{"formula": "AgSn2", "sg": "Fm-3m", "case": "(111) surface, 15.7 Å film", "xc": "PET-OMat-S (machine-learned potential)", "γ_surf [J m-2]": 0.34}
{"formula": "carbon (C)", "case": "substitutional B dopant in a sheet, substituted fraction x = 1/32", "xc": "PW91", "work function φ [eV]": 5.18}
{"formula": "YScIn2N4", "sg": "C2/m", "xc": "PET-OMAD-S (machine-learned potential)", "formation enthalpy [eV per atom]": -0.90}
{"formula": "CFTS (Cu2FeSnS4)", "sg": "Fmm2", "case": "Al on the Sn site, substituted fraction x = 1/4", "xc": "DFT-r2SCAN", "remark": "doubtful: it includes the strain energy of another functional's geometry", "substitution energy [eV]": -1.95}